formula  symmetry  system  method  remark  result
AB-type thermal ALD process for Ru on Ru(10-15) (A = Ru(acac)2(CO)2, B = NH3)  -  doses: 10 Pa for 2 s then 100 Pa for 10 s, with 5 s purges, acac: acetylacetonate  a mean-field microkinetic model on RPBE//rev-vdW-DF2 (worse than guessing on published processes)  this model missed its lab check; every site acts as a step edge in the model; the model has no sink for the precursor's carbon, so any that stays limits growth; no growth of Ru; that may be false, as this functional puts deposition too far uphill  net Ru growth per cycle (200 °C) 0.00 atoms/nm²; net Ru growth per cycle (300 °C) 0.00 atoms/nm²; net Ru growth per cycle (400 °C) 0.015 atoms/nm²
amorphous SiO2 surface model (OH coverage = 4.1 nm⁻²)  -  band of the symmetric C-H stretch of CH3 bonded to O (the lower in wavenumber of 2 such; one mode per cell) at the reacting site after the step O-H* + O-Hf(OMe)3* → (O)2Hf(OMe)2* + MeOH (earlier: Hf(OMe)4 monomer binds at O-H and loses OMe as MeOH), 1.5 nm² surface cell  rev-vdW-DF2  such values missed their lab check in r2SCAN+rVV10; one small patch, and a learned potential made the glass; the product may have lower forms  harmonic wavenumber 2857 cm-1
amorphous In-Zn mixed oxide with a molar In-to-Zn ratio of 1:2  -  O atom (bonded to 1 In and 3 Zn at 1.98 to 2.15 Å), pristine, quenched model 4  r2SCAN with semicore states  such values missed their lab check; a learned potential made the glass  quadrupole coupling C_Q of ¹⁷O -1.81 MHz
sinoite (Si2N2O)  -  C–H defect pair (C_{N}–H_{i}), global-minimum configuration found for each charge state  DD-r2SCAN  not checked against measurements  lowest principal value of the elastic dipole (positive if it expands the crystal) (charge 0) -0.1 eV; middle principal value of the elastic dipole (positive if it expands the crystal) (charge 0) 2.5 eV; highest principal value of the elastic dipole (positive if it expands the crystal) (charge 0) 4.4 eV
monoclinic HfO2  P21/c  W on Hf's site next to interstitial H, charge -1, spin 1, about C1 symmetry, nucleus: O with 2 Hf at 2.02 to 2.10 Å, 1 W at 2.04 Å and 1 H at 2.13 Å, 2.04 Å from the atom with the most spin  r2SCAN on HSE06 geometries  -  quadrupole coupling eQVzz/h of ¹⁷O -2.88 MHz; net spin on the atom (in its Voronoi cell) 0.058 electrons
Si(100)-(2×1), with one H on each dimer atom  -  reaction Si-H* + Zr(NEtMe)4 → Si-Zr(NEtMe)3* + HNEtMe (ligand exchange on a hydrogen-ended surface), 1.18 nm² cell  RPBE//r2SCAN+rVV10  not checked against measurements; the saddle covers only part of the step  overall barrier (largest rise from any state to a later one, desorption included) 1.56 eV
interstitially dissolved oxygen just under the stepped (211) face of iridium  -  least tightly bound of 11 adsorbed O per cell (15.1 per nm²), incorporated at its most favorable site up to 2.15 Å into the slab, with the others kept on the surface  BEEF-vdW on rescaled rev-vdW-DF2 geometries  the same calculation in rev-vdW-DF2 missed its lab check on pure metals  energy relative to O on the surface -0.12 eV
alpha-Al2O3  -  C–Mg defect pair (C_{O}–Mg_{Al}), charge -1, spin 1, about C1 symmetry, nucleus: Al with 5 O at 1.85 to 1.99 Å and 1 C at 2.07 Å, 2.07 Å from the atom with the most spin  DD-PBE0 on HSE06 geometries  the isotropic part lacks core polarization  isotropic ²⁷Al hyperfine coupling a 38.8 MHz; axial ²⁷Al hyperfine coupling b (A∥ = a + 2b) 6.35 MHz
AlSb  -  Rh substituting for Al  HSE  -  distance from the Rh atom to its nearest neighbour, Sb (charge 0) 2.55 Å; displacement of the Rh atom from the lattice site (charge 0) 0.28 Å; distance from the Rh atom to its nearest neighbour, Sb (charge -1) 2.56 Å; displacement of the Rh atom from the lattice site (charge -1) 0.19 Å; distance from the Rh atom to its nearest neighbour, Sb (charge -2) 2.56 Å; displacement of the Rh atom from the lattice site (charge -2) 0.22 Å
amorphous In-Zn oxide (In:Zn = 2:1)  -  In atom (bonded to 5 O at 2.02 to 2.24 Å), defect-free, quenched sample 8  r2SCAN with semicore states  such values missed their lab check, which had only other elements; a learned potential made the glass  quadrupole coupling C_Q of ¹¹⁵In 375 MHz
Hf0.5Zr0.5O2 + 3.12 at.% Mg + 6.25 at.% Ta (cation basis), orthorhombic Pbca, antipolar  -  zero pressure, one Zr15Hf14Ta2MgO64 SQS  r2SCAN+rVV10  not checked against measurements  energy relative to the polar Pca21 phase -16.2 meV per formula unit
CuInP2S6-type monolayer of CuBiP2S6 at the transition state of uniform reversal with its dipole opposite to the polar form's  -  taken dipole up, perpendicular applied field D/ε0, positive when pointing up, clamped-ion  GGA-PBEsol  not checked against measurements  energy relative to its polar form at 2 V/nm 176.11 meV per 10-atom cell
diffusion of the pair of substitutional P and a vacancy on Ni sites in bulk CsCl-type NiAl  -  -  RPBE  not checked against measurements; a path might leave an antisite behind  migration barrier 1.82 eV
ordered Hf0.5Zr0.5O2  Pc  W–vacancy defect pair (W_{Hf}–V_{O}), polar orthorhombic phase, Hf and Zr in alternate (001) planes, charge +1, spin 1/2, on the O site with 2 Hf and 2 Zr at a mean 2.19 Å, about C1 symmetry, nucleus: Zr with 7 O at 2.02 to 2.27 Å, 3.44 Å from the atom with the most spin  PBEsol on HSE06 geometries  -  net spin on the atom (in its Voronoi cell) 0.013 electrons
amorphous InGaZnO4 (cooled at 270 K/ps)  -  O atom (bonded to 2 In and 1 Zn; 2.98 Å from the defect) at an O vacancy with one H 3.5 Å away (charge -1; as H on metal; the missing O was bonded to 1 In and 3 Zn; the metals nearest to the vacant site are In at 1.6 Å, In at 1.8 Å, Zn at 2.0 Å, Zn at 3.6 Å and In at 3.9 Å)  HSE06 on r2SCAN geometries  such values missed their lab check; a learned potential made the glass; metals trap two of the electrons, and in HSE06 such forms are almost never as stable as charge +1; includes a lasting rearrangement of the glass  quadrupole coupling C_Q of ¹⁷O 4.24 MHz
an extra Ge atom in amorphous Si4O5N2  -  charge 0, mean over cells' lowest sites  r2SCAN+rVV10 on r2SCAN geometries  not checked against measurements; a learned potential made the glass  solution energy (against bulk Ge) 1.19 eV; solution energy (against a free Ge atom) -2.87 eV